DFT results

Q: What does DD-PBE0 on HSE06 geometries give for F on O's site next to Ti on Hf's site in HfO2 [Pca21] (charge +2, spin 1/2, on the O site with 3 Hf at a mean 2.10 Å, about C1 symmetry, nucleus: Hf with 7 O at 2.11 to 2.22 Å, 2.16 Å from the atom with the most spin) (remark: hardly checked against measurements for such a metal; the electron may be partly the host's own; the isotropic part lacks core polarization)?
A: The isotropic hyperfine coupling constant of ¹⁷⁷Hf is -14.7 MHz and the axial part (A∥ − A_iso)/2 of the ¹⁷⁷Hf hyperfine tensor is -0.52 MHz.